Compound; Case; Method; Remark; (+2/+1) charge transition level above the VBM of GaN [eV]; Thermodynamic transition level (+2/+1), energy below the conduction band edge of GaN [eV]; +2/+1 CTL referenced to the VBM of amorphous Al2O3 [eV]; Separation between the amorphous Al2O3 conduction-band edge and the +2/+1 trap level, EC − Et [eV]; (+1/0) charge transition level above the VBM of GaN [eV]; Thermodynamic transition level (+1/0), energy below the conduction band edge of GaN [eV]
interstitial O near the Al2O3/GaN(0001) interface; 5.4 Å into the GaN from interface 2, the N face, (000-1), of GaN against Al2O3, bonded to 4 Ga at charge +2, bonded to 2 Ga + 1 N at charge 0; HSE06; "one site in one model; includes a wider rearrangement of the stack; the defect moves or rebonds away from this site; this method missed its lab check"; 1.39; 1.82; 2.88; 2.56; 1.66; 1.55